Computed values

1. C16H17NO2 (P-1): r²SCAN+rVV10 ΔE(VB1–VB2) 0.00 eV
2. AgScS2 (R3m): DFT (r2SCAN) ΔE(VB1–VB2) 0.00 eV
3. Cs2AgAcCl6 (Fm-3m): r²SCAN+rVV10 ΔE(VB1–VB2) 0.00 eV
4. Ag3PSe4 (I-42m): r²SCAN+rVV10 ΔE(VB1–VB2) 0.14 eV
5. Ca3GeCl8 (R-3m): r²SCAN+rVV10 ΔE(VB1–VB2) 1.17 eV
6. C5H8O7P2S2 (C2/c): r²SCAN+rVV10 ΔE(VB1–VB2) 0.30 eV
7. Na2ThTe3 (C2/m): r²SCAN+rVV10 ΔE(VB1–VB2) 0.00 eV
8. Tl2TiGe3O9 (P6_3/m): DFT (r2SCAN) ΔE(VB1–VB2) 0.01 eV
9. Rb3Ca2PaO6 (C2/m): DFT (r2SCAN) ΔE(VB1–VB2) 0.00 eV
10. Ag6TaVSe8 (P-4m2): r²SCAN+rVV10 ΔE(VB1–VB2) 0.00 eV
11. Cs3CaPb2Cl9 (P-3m1): r²SCAN+rVV10 ΔE(VB1–VB2) 1.30 eV
12. AgCuZrSe3 (P2_1/m): DFT (r2SCAN) ΔE(VB1–VB2) 0.28 eV